With PBEsol, we obtain for the Al3As3Ga2P2(100) surface (space group #44) (8.0 Å thin film) (remark: doubtful: it includes the strain energy of another functional's geometry) a γ_surf of 0.86 J/m2. Calculations on a substitutional oxygen impurity at the fluorine site in rhombohedral iron(III) fluoride (space group #167) (1 of 24 replaced) with HSE06 (remark: not the ground state) yield a calculated widest gap in the density of states around EF of 2.193 eV, a calculated HOMO-LUMO energy gap ΔEHL of 2.193 eV, a net spin magnetic moment per cell of 39 μ_B and a largest atomic spin magnetic moment of 4.405 μ_B.